fluorite-type AuIn₂ by r2SCAN => elastic shear modulus 23 GPa, modulus of elasticity in tension 61 GPa
MgCdTeSe (space group R3m), copper interstitial (Cuᵢ) by r2SCAN+rVV10 (remark: may include the filling of a band) => binding energy for single-Cu insertion -2.18 eV
Mg₃Cr₂O₈ (space group Cmce) by r2SCAN+U => bulk modulus 120 GPa
Ru2Nb3O10 (space group Pna21), (010) surface by r2SCAN => work function 4.1 eV